| formula | space group | system | method | result |
|---|---|---|---|---|
| Lu₆V₃₆C₃₅ | C2/m, monoclinic | - | r2SCAN meta-GGA | enthalpy of formation -0.6 eV per atom |
| Sr3LaMnCrO8 | Amm2 | (110) surface | the study of adsorption in HSE06+D4 (starting from r2SCAN's structures) | ΔE_ads(OH) at the HSE06-D4 level 0.16 eV |
| TlSe-type InGaTe2 | I4/mcm | no spin | r2SCAN meta-GGA | ρ 5.90 g/cm^3; cohesive energy 2.80 eV per atom |
| Co₂VSi(331) slab | Fm3̄m, cubic | - | r2SCAN meta-GGA | WF 4.6 eV |
| Cs4Li3TaAs4 | I-42m | - | HSE06 hybrid DFT | calculated VBM–CBM gap 1.8 eV |
| zinc-blende ZnPo(211) slab | - | - | r2SCAN+rVV10 | specific surface energy 0.5 J m-2 |
| CsTi₂Ta₂Ru₇Sb₆ | I4̄m2, tetragonal | - | optB86b-vdW | V/N 21 Å³ per atom |
| MgInTe2 | R-3m | - | r2SCAN+rVV10 | calculated VBM–CBM gap 0.0 eV |
| Zr₂TaN₃(001) slab | I4/mmm, tetragonal | - | r2SCAN meta-GGA | WF 2.1 eV |
| ZnAlPS | P3m1, trigonal | Cu_Zn | r2SCAN, against HSE06's band edges | acceptor CTL w.r.t. VBM 0.99 eV; deepest defect level measured from the nearest band edge 0.99 eV |
| La3CSb | Pm-3m | - | r2SCAN+rVV10 | net magnetic moment μ 0.0 μB/atom |
| RhAuIn₂ | P2₁, monoclinic | - | r2SCAN meta-GGA | V/N 18 Å³ per atom |